{"compound": "oxygen vacancy with incorporated fluorine near the interface between amorphous La2O3 and the amorphous SiO2 beneath it", "system": "2.4 Å into the a-La2O3 from interface 1", "method": "HSE06 hybrid DFT", "remark": "one site in one model; the glass itself may hold the carrier; this method missed its lab check", "ε(+1/0) − E_VBM, a-La2O3 [eV]": 4.13}